Relaxed structures from a DFT study of CNH2 adsorbed on Al-terminated NiAl(100)

They can include metastable forms and reference structures, such as a clean host or a free molecule. Learned potentials proposed many of the starting structures, and made any amorphous part.

A slab (Al48CH2NNi36), relaxed in rev-vdW-DF2 with the first 48 atoms held:
88
Lattice="10.3862 0 0 -3.9947 9.5872 0 0 0 25" pbc="T T F"
Al 1.997 0.4 6
Al 5.992 1.198 6
Al -0.399 1.997 6
Al 3.595 2.796 6
Al 7.59 3.595 6
Al 1.198 4.394 6
Al 5.193 5.193 6
Al -1.198 5.992 6
Al 2.796 6.791 6
Al 6.791 7.59 6
Al 0.399 8.389 6
Al 4.394 9.188 6
Ni 0 0 7.44
Ni 3.995 0.799 7.44
Ni 7.989 1.598 7.44
Ni 1.598 2.397 7.44
Ni 5.593 3.196 7.44
Ni -0.799 3.995 7.44
Ni 3.196 4.794 7.44
Ni 7.19 5.593 7.44
Ni 0.799 6.392 7.44
Ni 4.794 7.19 7.44
Ni -1.598 7.989 7.44
Ni 2.397 8.788 7.44
Al 1.997 0.4 8.881
Al 5.992 1.198 8.881
Al -0.399 1.997 8.881
Al 3.595 2.796 8.881
Al 7.59 3.595 8.881
Al 1.198 4.394 8.881
Al 5.193 5.193 8.881
Al -1.198 5.992 8.881
Al 2.796 6.791 8.881
Al 6.791 7.59 8.881
Al 0.399 8.389 8.881
Al 4.394 9.188 8.881
Ni 0 0 10.321
Ni 3.995 0.799 10.321
Ni 7.989 1.598 10.321
Ni 1.598 2.397 10.321
Ni 5.593 3.196 10.321
Ni -0.799 3.995 10.321
Ni 3.196 4.794 10.321
Ni 7.19 5.593 10.321
Ni 0.799 6.392 10.321
Ni 4.794 7.19 10.321
Ni -1.598 7.989 10.321
Ni 2.397 8.788 10.321
Al 0.378 8.44 11.74
Al 1.981 0.411 11.794
Al 5.984 1.195 11.763
Al -0.383 1.975 11.765
Al 3.602 2.784 11.773
Al 7.597 3.593 11.757
Al 1.208 4.408 11.777
Al 5.207 5.187 11.77
Al -1.22 5.992 11.753
Al 2.813 6.788 11.754
Al 6.786 7.586 11.786
Al 4.394 9.164 11.768
Ni 0.76 6.52 13.126
Ni 7.986 1.57 13.181
Ni 5.643 3.184 13.222
Ni -0.765 3.951 13.176
Ni 3.224 4.748 13.211
Ni 2.378 8.788 13.236
Ni 3.961 0.852 13.305
Ni 1.621 2.44 13.31
Ni 7.175 5.576 13.29
Ni 4.815 7.141 13.305
Ni -1.613 7.998 13.279
Ni 6.349 9.57 13.273
Al -1.138 5.913 14.53
Al 2.757 6.707 14.525
Al 1.94 0.416 14.644
Al 6.033 1.204 14.625
Al -0.436 2.005 14.627
Al 7.654 3.557 14.623
Al 0.377 8.481 14.601
Al 4.333 9.164 14.631
Al 3.648 2.828 14.684
Al 1.201 4.404 14.68
Al 5.191 5.133 14.662
Al 6.813 7.583 14.662
C 0.821 6.269 15.338
N 0.588 7.432 16.294
H -0.24 7.317 16.892
H 1.395 7.647 16.892

A slab (Al48CH2NNi36), relaxed in rev-vdW-DF2 with the first 48 atoms held:
88
Lattice="10.3862 0 0 -3.9947 9.5872 0 0 0 25" pbc="T T F"
Al 1.997 0.4 6
Al 5.992 1.198 6
Al -0.399 1.997 6
Al 3.595 2.796 6
Al 7.59 3.595 6
Al 1.198 4.394 6
Al 5.193 5.193 6
Al -1.198 5.992 6
Al 2.796 6.791 6
Al 6.791 7.59 6
Al 0.399 8.389 6
Al 4.394 9.188 6
Ni 0 0 7.44
Ni 3.995 0.799 7.44
Ni 7.989 1.598 7.44
Ni 1.598 2.397 7.44
Ni 5.593 3.196 7.44
Ni -0.799 3.995 7.44
Ni 3.196 4.794 7.44
Ni 7.19 5.593 7.44
Ni 0.799 6.392 7.44
Ni 4.794 7.19 7.44
Ni -1.598 7.989 7.44
Ni 2.397 8.788 7.44
Al 1.997 0.4 8.881
Al 5.992 1.198 8.881
Al -0.399 1.997 8.881
Al 3.595 2.796 8.881
Al 7.59 3.595 8.881
Al 1.198 4.394 8.881
Al 5.193 5.193 8.881
Al -1.198 5.992 8.881
Al 2.796 6.791 8.881
Al 6.791 7.59 8.881
Al 0.399 8.389 8.881
Al 4.394 9.188 8.881
Ni 0 0 10.321
Ni 3.995 0.799 10.321
Ni 7.989 1.598 10.321
Ni 1.598 2.397 10.321
Ni 5.593 3.196 10.321
Ni -0.799 3.995 10.321
Ni 3.196 4.794 10.321
Ni 7.19 5.593 10.321
Ni 0.799 6.392 10.321
Ni 4.794 7.19 10.321
Ni -1.598 7.989 10.321
Ni 2.397 8.788 10.321
Al 2.004 0.41 11.757
Al 5.965 1.193 11.776
Al -0.413 2.013 11.773
Al 3.586 2.782 11.777
Al 7.585 3.622 11.776
Al 1.204 4.367 11.777
Al 5.202 5.207 11.777
Al -1.185 5.976 11.772
Al 2.824 6.796 11.777
Al 6.784 7.58 11.757
Al 0.42 8.383 11.772
Al 4.375 9.194 11.772
Ni -1.609 7.998 13.139
Ni -3.982 9.578 13.143
Ni 7.926 1.641 13.211
Ni 5.569 3.211 13.226
Ni 3.219 4.778 13.227
Ni 0.863 6.349 13.211
Ni 3.957 0.752 13.3
Ni 1.569 2.343 13.302
Ni -0.799 3.995 13.305
Ni 7.219 5.645 13.3
Ni 4.832 7.237 13.302
Ni 2.397 8.788 13.305
Al 5.956 1.214 14.627
Al -0.455 1.951 14.614
Al 3.59 2.787 14.626
Al 7.561 3.622 14.627
Al 1.227 4.368 14.627
Al 5.199 5.202 14.626
Al -1.144 6.039 14.613
Al 2.832 6.775 14.627
Al 0.378 8.32 14.613
Al 4.415 9.256 14.613
Al 1.974 0.363 14.685
Al 6.816 7.625 14.685
C -2.787 8.782 16.122
N -2.777 8.775 17.442
H -3.251 8.053 17.988
H -2.293 9.49 17.989

A slab (Al48CH2NNi36), relaxed in rev-vdW-DF2 with the first 48 atoms held:
88
Lattice="10.3862 0 0 -3.9947 9.5872 0 0 0 25" pbc="T T F"
Al 1.997 0.4 6
Al 5.992 1.198 6
Al -0.399 1.997 6
Al 3.595 2.796 6
Al 7.59 3.595 6
Al 1.198 4.394 6
Al 5.193 5.193 6
Al -1.198 5.992 6
Al 2.796 6.791 6
Al 6.791 7.59 6
Al 0.399 8.389 6
Al 4.394 9.188 6
Ni 0 0 7.44
Ni 3.995 0.799 7.44
Ni 7.989 1.598 7.44
Ni 1.598 2.397 7.44
Ni 5.593 3.196 7.44
Ni -0.799 3.995 7.44
Ni 3.196 4.794 7.44
Ni 7.19 5.593 7.44
Ni 0.799 6.392 7.44
Ni 4.794 7.19 7.44
Ni -1.598 7.989 7.44
Ni 2.397 8.788 7.44
Al 1.997 0.4 8.881
Al 5.992 1.198 8.881
Al -0.399 1.997 8.881
Al 3.595 2.796 8.881
Al 7.59 3.595 8.881
Al 1.198 4.394 8.881
Al 5.193 5.193 8.881
Al -1.198 5.992 8.881
Al 2.796 6.791 8.881
Al 6.791 7.59 8.881
Al 0.399 8.389 8.881
Al 4.394 9.188 8.881
Ni 0 0 10.321
Ni 3.995 0.799 10.321
Ni 7.989 1.598 10.321
Ni 1.598 2.397 10.321
Ni 5.593 3.196 10.321
Ni -0.799 3.995 10.321
Ni 3.196 4.794 10.321
Ni 7.19 5.593 10.321
Ni 0.799 6.392 10.321
Ni 4.794 7.19 10.321
Ni -1.598 7.989 10.321
Ni 2.397 8.788 10.321
Al 1.981 0.39 11.782
Al 6.007 1.209 11.784
Al -0.392 1.966 11.822
Al 3.597 2.811 11.78
Al 7.617 3.541 11.754
Al 1.225 4.389 11.813
Al 5.132 5.2 11.753
Al -1.134 5.985 11.75
Al 2.773 6.795 11.813
Al 6.761 7.645 11.754
Al 0.398 8.374 11.778
Al 4.383 9.219 11.823
Ni 7.195 5.594 12.862
Ni 3.992 0.796 13.207
Ni 5.618 3.242 13.215
Ni -1.625 7.945 13.206
Ni 1.658 2.347 13.259
Ni -0.795 3.982 13.264
Ni 4.792 7.203 13.269
Ni 2.332 8.835 13.261
Ni 7.996 1.68 13.429
Ni 3.236 4.835 13.398
Ni 0.766 6.351 13.384
Ni 6.381 9.508 13.427
Al 5.948 1.259 14.648
Al 3.655 2.787 14.638
Al 7.549 3.799 14.645
Al 5.334 5.229 14.626
Al -1.331 5.96 14.621
Al 6.833 7.391 14.646
Al 0.335 8.392 14.64
Al 2.037 0.336 14.65
Al -0.34 2.011 14.675
Al 1.2 4.332 14.667
Al 2.794 6.855 14.667
Al 4.332 9.177 14.673
C 7.179 5.596 15.801
N 7.095 5.594 17.236
H 7.505 4.78 17.695
H 7.419 6.449 17.691
